DFT (PBEsol) gives Sc4PSb3 in Cmmm a wavenumber of the lowest-lying optical phonon at the Brillouin zone centre (negative if imaginary) of 78.88 cm-1.

PET-MAD-S 1.6 (machine-learned potential) predicts that CdZn4SeTe4 in R3m has a wavenumber of the lowest-lying optical phonon at the Brillouin zone centre (negative if imaginary) of 27.51 cm-1.

DFT (PBEsol) gives SiSnGe2O8 in Imm2 a wavenumber of the lowest-lying optical phonon at the Brillouin zone centre (negative if imaginary) of 126.9 cm-1, a mean electronic dielectric constant ε_∞ of 4.306, a mean phonon thermal conductivity κ_ph at a temperature of 300 K of 17.87 W/mK, a Tr(κ_L)/3 at 300 K with zero isotopic mass variance of 18.44 W/mK and a polarization-averaged long-wavelength refractive index of 2.075.

DFT (PBEsol) predicts that Sn4S3Se in P4/mmm has a wavenumber of the lowest-lying optical phonon at the Brillouin zone centre (negative if imaginary) of -48.79 cm-1.

DFT (PBEsol) gives Rb2SCl6 in Fm-3m a wavenumber of the lowest-lying optical phonon at the Brillouin zone centre (negative if imaginary) of 50.25 cm-1, a mean electronic dielectric constant ε_∞ of 3.716, a polarization-averaged long-wavelength refractive index of 1.928 and an optical birefringence (extraordinary minus ordinary) of 0.000.

r2SCAN meta-GGA predicts that Li7TaO6 in R3 (+2.4% uniaxial strain along [0001], other dimensions held) has a wavenumber of the lowest-lying optical phonon at the Brillouin zone centre (negative if imaginary) of 185.5 cm-1, a mean electronic dielectric constant ε_∞ of 3.231, a polarization-averaged long-wavelength refractive index of 1.798 and an optical birefringence (extraordinary minus ordinary) of 0.054.

DFT (PBEsol) gives PtAs in P-3m1 a wavenumber of the lowest-lying optical phonon at the Brillouin zone centre (negative if imaginary) of 97.14 cm-1, a basal-plane resistivity due to electron-phonon scattering at 300 K of 8.213 micro-ohm cm, a phonon-limited resistivity along the c axis at 300 K of 14.77 micro-ohm cm, an electron-phonon coupling constant λ of 0.417 and an electron mean free path at 300 K of 11.66 nm.

DFT (PBEsol) gives HfTiGe2C4 in P3m1 (on the lattice of HfTiSi2C4) a wavenumber of the lowest-lying optical phonon at the Brillouin zone centre (negative if imaginary) of 17.09 cm-1.

HSE06 hybrid DFT gives K2AlH5 in P4/mmm a wavenumber of the lowest-lying optical phonon at the Brillouin zone centre (negative if imaginary) of 97.72 cm-1.

PET-MAD-S 1.6 (machine-learned potential) predicts that ZnSiSb2 in Pna21 has a wavenumber of the lowest-lying optical phonon at the Brillouin zone centre (negative if imaginary) of 48.31 cm-1.

DFT-LDA gives NiAs-type scandium monotelluride a wavenumber of the lowest-lying optical phonon at the Brillouin zone centre (negative if imaginary) of 124.3 cm-1.

HSE06 hybrid DFT predicts that TaMoGa in I4mm has a wavenumber of the lowest-lying optical phonon at the Brillouin zone centre (negative if imaginary) of 186.2 cm-1.